{"compound": "CoNiAl", "space_group": "I4mm", "system": "+3% uniaxial strain along [110]", "method": "PBEsol", "DOS within ~0.2 eV of E_F [states/eV per atom]": 1.411, "mean Fermi velocity ⟨v_F⟩ [10⁵ m/s]": 1.827, "spin polarization near E_F [%]": -65.07, "maximum local spin moment [μ_B]": 1.050}